DFT results

InAl4As4Sb (R3m, #160), (11-20) face, 4.1 Å film | HSE06 | mean nearest-neighbour (NN) spacing 2.441 Å | film thickness (nucleus to nucleus) 2.940 Å | minimum distance between any two atoms 2.391 Å
Sc3MnAl3Si2 (P-62m, #189), (10-10) face, 17.1 Å film | r2SCAN (remark: not the ground state) | mean nearest-neighbour (NN) spacing 2.624 Å | film thickness (nucleus to nucleus) 15.96 Å | minimum distance between any two atoms 2.539 Å
Ni2Si (P-62m), (10-10) surface, 16.6 Å film | r2SCAN | mean nearest-neighbour (NN) spacing 2.314 Å | film thickness (nucleus to nucleus) 15.01 Å | minimum distance between any two atoms 2.271 Å
Cr5Al (P4/mmm, #123), (101) face, 8.2 Å film | r2SCAN (remark: doubtful) | mean nearest-neighbour (NN) spacing 2.565 Å | film thickness (nucleus to nucleus) 7.798 Å | minimum distance between any two atoms 2.512 Å